| Compound | Space group | Theory | Result |
|---|---|---|---|
| Cu5V2O10 | P21/c | r2SCAN+U, with HSE06's ε∞ | highest zone-centre phonon wavenumber with the longitudinal-optical (LO) correction 1032 cm^-1; highest principal index of refraction 2.22 |
| YFeO3 | R3c | r2SCAN+U, with HSE06's ε∞ | highest zone-centre phonon wavenumber with the longitudinal-optical (LO) correction 671 cm^-1 |
| MnTiGeO5 | P-1, no. 2 | r2SCAN+U, with HSE06's ε∞ | highest zone-centre phonon wavenumber with the longitudinal-optical (LO) correction 874 cm^-1; birefringence in the static limit 0.79 |
| NiSiO3 | R-3, no. 148 | r2SCAN+U, with HSE06's ε∞ | highest zone-centre phonon wavenumber with the longitudinal-optical (LO) correction 931 cm^-1 |
| Ba3Sc2IrO9 | P-3m1 | r2SCAN, with HSE06's ε∞ | highest zone-centre phonon wavenumber with the longitudinal-optical (LO) correction 782 cm^-1; highest principal index of refraction 2.25 |
| FeTi6SbO16 | P2, no. 3 | r2SCAN+U, with HSE06's ε∞ | highest zone-centre phonon wavenumber with the longitudinal-optical (LO) correction 859 cm^-1; birefringence in the static limit 1.37 |
| GdTiMoO6 | P212121 | r2SCAN+U, with HSE06's ε∞ | highest zone-centre phonon wavenumber with the longitudinal-optical (LO) correction 849 cm^-1; highest principal index of refraction 2.40 |
| Ta2VO6 | P42/mnm | r2SCAN+U, with HSE06's ε∞ | highest zone-centre phonon wavenumber with the longitudinal-optical (LO) correction 850 cm^-1; highest principal index of refraction 2.51 |
| MnSiN2 | Pna2_1, no. 33 | r2SCAN, with HSE06's ε∞ | highest zone-centre phonon wavenumber with the longitudinal-optical (LO) correction 1002 cm^-1 |
| NiV2O6 | P2_1/c, no. 14 | r2SCAN, with HSE06's ε∞ | highest zone-centre phonon wavenumber with the longitudinal-optical (LO) correction 912 cm^-1; birefringence in the static limit 3.11 |
| trirutile CoTa2O6 | - | r2SCAN+U, with HSE06's ε∞ | highest zone-centre phonon wavenumber with the longitudinal-optical (LO) correction 888 cm^-1; birefringence in the static limit 0 |
| Gd6WO12 | R-3, no. 148 | r2SCAN, with HSE06's ε∞ | highest zone-centre phonon wavenumber with the longitudinal-optical (LO) correction 784 cm^-1 |